compound & system & functional & remark & result \\
\hline
hydrolysis of the Ge–O bond of Ge(OH)$_3$-OSiH$_3$ (a cluster model of SiGe oxide) in aqueous solution & 2 further explicit waters, in pure water, associative path & ωB97M-V/C-PCM//B3LYP-D4 & this method missed its lab check; the change with temperature is unreliable & log10 of the reaction rate per bond in 1/s from the Eyring equation for pure water at 80 °C 0.8; log10 of the reaction rate per bond in 1/s from the Eyring equation for pure water at 160 °C 1.1 \\
splitting of surface-bound CH$_3$CH$_2$OH into surface-bound CH$_3$CH$_2$O and H on the molybdenum (110) surface already carrying 2.3 ethylcyclopentadienyl ligands per square nanometer & 1.75 nm² cell & RPBE//rev-vdW-DF2 & any barrier to entering the layer is left out & transition-state energy referenced to the vapour-phase reactant 0.88 eV \\